First-principles data

1. HfRhAl (space group Pnma), zinc substituting for aluminum (Zn_Al), 1 in 8: r2SCAN substitution energy 0.71 eV
2. Nb6WC2N5 (space group P1), neutral N vacancy (site 5 of 5), 28-atom cell, from the pure elements: PBEsol formation energy 4.31 eV
3. HfNb11 (space group Cmmm): PBEsol density of states within about 0.4 eV of the Fermi level 1.408 states/eV per atom
4. Rh3Ga2Al2 (space group R-3m), tin substituting for aluminum (Sn_Al), 1 in 8: r2SCAN density of states within about 0.4 eV of the Fermi level 0.385 states/eV per atom